First-principles data

[PET-MAD-S 1.6 (machine-learned potential)] ordered SrAgSi₀.₅Ge₀.₅ (space group P4mm): formation energy = -0.36 eV atom⁻¹
[LDA (VWN)] IrPb2 (space group Fm-3m): electronic density of states near the Fermi level (within about 0.4 eV) = 0.488 states/eV per atom
[r²SCAN] Bi₈Pd₃Rh (space group C2/m): formation energy = -0.15 eV atom⁻¹
[r2SCAN+D3(BJ)-ATM+SOC] PtSSe (space group C2/m), +2.4% biaxial strain in the (100) plane, other dimensions held: strain-induced change in total energy = 15.69 meV atom⁻¹, average in-plane stress (tensile positive) = 4.653 GPa
[r²SCAN] CaTaNO₂ (space group P4mm) (remark: doubtful): orientationally averaged effective hole mass (harmonic average) = 0.723 m_e
[PET-OMat-S (machine-learned potential)] BaSrZnAl (space group R3m) (remark: without LO-TO splitting): highest Γ-point phonon frequency = 236 cm-1
[LDA] BiSbIn2O6 (space group Pmn21): CBM effective mass = 0.57 m_e
[PBEsol] YRh₄P₃ (space group P4/mmm): K_0 = 204 GPa